First-principles data

At the PBEsol + dilute-defect thermodynamics with r²SCAN vibrations level, a Sc-site vacancy in ScAl in Pm-3m (remark: the same calculation in r2SCAN missed its lab check on diffusion in compounds) shows a log₁₀ of the thermal-equilibrium defect concentration per lattice site at 400 °C at exact stoichiometry of -6.8, a log10 ceq (per lattice site) at 400 °C, Al-rich by 0.2 at.% of -5.0 and a log10 ceq (per lattice site) at 400 °C, Sc-rich by 0.2 at.% of -8.5.
According to PBEsol + dilute-defect thermodynamics with r²SCAN vibrations, Sc on Al's site paired with interstitial Al in Al3Sc in Pm-3m (lowest such form found) (remark: not checked against measurements) has a log₁₀ of the thermal-equilibrium defect concentration per lattice site at 400 °C at exact stoichiometry of -28.0, a log10 ceq (per lattice site) at 400 °C, Al-rich by 0.2 at.% of -34.9 and a log10 ceq (per lattice site) at 400 °C, Sc-rich by 0.2 at.% of -21.7.
At the r²SCAN + dilute-defect thermodynamics with r²SCAN vibrations level, Al on Mo's site in Al8Mo3 in C2/m (site of multiplicity 2 and symmetry 2/m, cell with β = 101°) (remark: not checked against measurements; uses lower magnetic states in which it wasn't relaxed) shows a log₁₀ of the thermal-equilibrium defect concentration per lattice site at 400 °C at exact stoichiometry of -23.5, a log10 ceq (per lattice site) at 400 °C, Al-rich by 0.2 at.% of -11.8 and a log10 ceq (per lattice site) at 400 °C, Mo-rich by 0.2 at.% of -34.4.
At the RPBE + dilute-defect thermodynamics with r²SCAN vibrations level, Mo_Al antisite paired with an Al interstitial in Al5Mo in R-3c (most stable configuration found) (remark: not checked against measurements) shows a log₁₀ of the thermal-equilibrium defect concentration per lattice site at 400 °C at exact stoichiometry of -39.9, a log10 ceq (per lattice site) at 400 °C, Al-rich by 0.2 at.% of -42.7 and a log10 ceq (per lattice site) at 400 °C, Mo-rich by 0.2 at.% of -30.0.
According to RPBE + dilute-defect thermodynamics with r²SCAN vibrations, a Si-on-Pd antisite in Pd2Si (palladium silicide) in P-62m (lowest among the forms found for sites of Wyckoff multiplicity 3 and point symmetry m2m) (remark: not checked against measurements; the vibrations may not be converged with the k-points; the crystal distorts easily, so it may depend on the cell; may be far off, as the crystal is nearly unstable) has a log₁₀ of the thermal-equilibrium defect concentration per lattice site at 400 °C at exact stoichiometry of -15.9, a log10 ceq (per lattice site) at 400 °C, Pd-rich by 0.2 at.% of -23.7 and a log10 ceq (per lattice site) at 400 °C, Si-rich by 0.2 at.% of -6.7.
According to RPBE + dilute-defect thermodynamics with r²SCAN vibrations, a monovacancy in Al (aluminum) in Fm-3m (remark: the same calculation in r2SCAN missed its lab check on diffusion in compounds, but not in pure metals) has a log10 of the equilibrium defect site fraction at 400 °C (per lattice site) of -4.3.
According to RPBE + dilute-defect thermodynamics with r²SCAN vibrations, an Al-site vacancy in Al3Li in Pm-3m (remark: the same calculation in r2SCAN missed its lab check on diffusion in compounds) has a log₁₀ of the thermal-equilibrium defect concentration per lattice site at 400 °C at exact stoichiometry of -6.6, a log10 ceq (per lattice site) at 400 °C, Al-rich by 0.2 at.% of -6.6 and a log10 ceq (per lattice site) at 400 °C, Li-rich by 0.2 at.% of -6.6.
At the PBEsol + dilute-defect thermodynamics with r²SCAN vibrations level, Al vacancy in Al3V in I4/mmm (site of multiplicity 2 and symmetry 4/mmm, D022 structure) (remark: the same calculation in r2SCAN missed its lab check on diffusion in compounds) shows a log₁₀ of the thermal-equilibrium defect concentration per lattice site at 400 °C at exact stoichiometry of -13.2, a log10 ceq (per lattice site) at 400 °C, Al-rich by 0.2 at.% of -15.3 and a log10 ceq (per lattice site) at 400 °C, V-rich by 0.2 at.% of -11.6.
According to PBEsol + dilute-defect thermodynamics with r²SCAN vibrations, a native Si interstitial in Rh2Si in Pnma (Si–Si dumbbell centered on the Si lattice site, lowest-energy dumbbell identified) (remark: not checked against measurements) has a log₁₀ of the thermal-equilibrium defect concentration per lattice site at 400 °C at exact stoichiometry of -28.1, a log10 ceq (per lattice site) at 400 °C, Rh-rich by 0.2 at.% of -34.0 and a log10 ceq (per lattice site) at 400 °C, Si-rich by 0.2 at.% of -18.4.
According to r²SCAN + dilute-defect thermodynamics with r²SCAN vibrations, a Sc-on-Si antisite in ScSi (scandium monosilicide) in Cmcm (remark: not checked against measurements) has a log₁₀ of the thermal-equilibrium defect concentration per lattice site at 400 °C at exact stoichiometry of -29.7, a log10 ceq (per lattice site) at 400 °C, Sc-rich by 0.2 at.% of -4.2 and a log10 ceq (per lattice site) at 400 °C, Si-rich by 0.2 at.% of -47.4.
According to RPBE + dilute-defect thermodynamics with r²SCAN vibrations, a native Rh interstitial in RhAl (rhodium aluminide) in Pm-3m (near-⟨101⟩ Rh-Rh split interstitial on the Rh site) (remark: not checked against measurements) has a log₁₀ of the thermal-equilibrium defect concentration per lattice site at 400 °C at exact stoichiometry of -44.0, a log10 ceq (per lattice site) at 400 °C, Al-rich by 0.2 at.% of -48.7 and a log10 ceq (per lattice site) at 400 °C, Rh-rich by 0.2 at.% of -39.3.
According to PBEsol + dilute-defect thermodynamics with r²SCAN vibrations, a native Si interstitial in NbSi2 (niobium disilicide) in P6222 (non-split, open-site interstitial, lowest E_f of those found) (remark: not checked against measurements) has a log₁₀ of the thermal-equilibrium defect concentration per lattice site at 400 °C at exact stoichiometry of -24.3, a log10 ceq (per lattice site) at 400 °C, Nb-rich by 0.2 at.% of -31.1 and a log10 ceq (per lattice site) at 400 °C, Si-rich by 0.2 at.% of -17.7.